Simulation summary

r²SCAN+rVV10 run on TiMnSb (Pnma), (001) surface, 11.7 Å film (remark: doubtful: the run may have ended in a false, metastable or unconverged electronic or spin state) finished: magnetic moment = 1.32 Bohr magnetons per atom
LDA run on HfTiSnS6 (No. 8) finished: CBM effective mass = 0.71 m_0
PET-OMAD-S (machine-learned potential) run on AgInBi(110) surface (No. 216), 4.8 Å slab finished: surface energy σ = 0.50 J m-2
HSE06 run on ordered Ba0.75Sr0.25(11-20) surface (No. 187), 4.3 Å slab finished: electron work function = 2.35 eV
r2SCAN run on RhInBi(110) surface (No. 216), 20.5 Å slab finished: density of states within about 0.2 eV of the Fermi energy = 0.458 states/eV per atom
mBEEF run on Sc6InAlN8 (No. 111), neutral Sc-site vacancy (site 3 of 3), 32-atom supercell, elemental reference states finished: defect formation energy = 10.73 eV
HISS run on Ag2Al(010) surface (No. 11), 7.5 Å slab finished: computed band gap = 0.00 eV
rev-vdW-DF2 run on GeSiC(110) surface (No. 109), 3.6 Å slab (remark: doubtful: it includes the strain energy of another functional's geometry) finished: surface energy σ = 1.40 J m-2
rev-vdW-DF2 run on ZrSnSe4 (No. 12) finished: E_form = -0.79 eV atom⁻¹
HSE12 run on Nb2Au (No. 69) finished: cell volume per atom = 17.4 A^3/atom
BLYP run on Si2Se, neutral Se antisite on the Si site (next to 2 Se and 2 Si) in a sheet, supercell of 24 atoms (remark: doubtful) finished: valence band maximum below the vacuum level = 4.54 eV
SevenNet-0 (machine-learned potential) run on Mg4Pt2GaGe(11-20) surface (No. 187), 10.9 Å slab finished: surface energy σ = 0.78 J m-2
PET-OMat-S (machine-learned potential) run on ZrTi2TaN4 (No. 10), Bi on the Ta site, 1 in every 4 substituted finished: ΔE_sub = 6.01 eV
HSE06 run on Ba2LaCo2TaO8 (P4/mmm), neutral Co vacancy, 28-atom cell finished: net spin magnetic moment per cell = 7.76 μB, highest spin moment of any atom = 2.498 μB
PET-OMAD-S (machine-learned potential) run on Nb6WRh (No. 200), neutral W-site vacancy, 32-atom supercell, elemental reference states finished: defect formation energy = 2.41 eV
PBEsol run on CaCdCu4O6 (No. 25) finished: E_form = -1.09 eV atom⁻¹
vdW-DF-C09 run on Ga8Al2N4As5P (No. 6) finished: density of states within about 0.4 eV of the Fermi energy = 0.100 states/eV per atom
optPBE-vdW run on Ba7Al13 (No. 164), Hg on the Al site (11-fold site), 1 in every 26 substituted finished: density of states within about 0.4 eV of the Fermi energy = 0.497 states/eV per atom
BEEF-vdW run on Ti6MoCo5(001) surface (No. 71), 18.8 Å slab (remark: doubtful) finished: electron work function = 4.38 eV
PBEsol run on InAl3As2Sb2 (No. 8), Ga on the In site, 1 in every 4 substituted finished: ΔE_sub = -0.19 eV
HISS run on Fe2Ir5Ni2 (No. 12) (remark: not the ground state) finished: density of states within about 0.2 eV of the Fermi energy = 0.422 states/eV per atom, spin polarisation near the Fermi level = -12.78 %, highest spin moment of any atom = 3.556 μB
r2SCAN run on Al4HfZr2C6(0001) surface (No. 166), 16.3 Å slab finished: surface energy σ = 1.19 J m-2
r²SCAN+rVV10 run on Sn2Te3 (No. 166), free-standing 2D crystal, 3L finished: electron work function = 4.93 eV
PBEsol run on Ba2Au4Sn3Sb (C222) finished: cell length a = 6.790 Å, lattice parameter b = 6.815 Å, unit-cell parameter c = 11.12 Å
PBEsol run on Zr4RhGa (No. 97) finished: elastic stiffness coefficient c33 = 180.8 GPa, elastic stiffness coefficient c44 = 45.53 GPa, Poisson's ratio (Voigt–Reuss–Hill average) = 0.370, vL (polycrystal) = 4.824 km s⁻¹, transverse sound velocity vt of the polycrystalline aggregate = 2.191 km s⁻¹, θD from elastic constants = 274.1 K
r2SCAN run on TbPtP(11-20) surface (No. 187), 4.1 Å slab finished: electron work function = 3.91 eV
r2SCAN run on Rb2KTcO4(100) surface (No. 82), 6.3 Å slab finished: surface energy σ = 0.27 J m-2
LDA run on KVCl6 (No. 216), W on the vanadium site, 1 in every 4 substituted finished: net spin magnetic moment per cell = 1 μB, highest spin moment of any atom = 0.262 μB
HISS run on TiTaMo2 (P4mm), (110) surface, 4.4 Å film finished: computed band gap = 0.00 eV
r2SCAN run on Ti4PdAu (No. 123) finished: cell volume per atom = 16.5 A^3/atom
HISS run on Sc3Ti5N8 (No. 166), neutral N-site vacancy (next to 3 Sc and 3 Ti), supercell of 32 atoms finished: density of states within about 0.4 eV of the Fermi energy = 0.272 states/eV per atom
r²SCAN+rVV10 run on Ga2SiSe(110) surface (No. 122), 4.0 Å slab finished: electron affinity (EA) = 3.85 eV